Calculated properties

crystal  space group  functional  bulk modulus B [GPa]
V10Ru  C2/m, #12  r²SCAN  210
CaTi2O5  P-1  rigid-ion Morse (force field)  111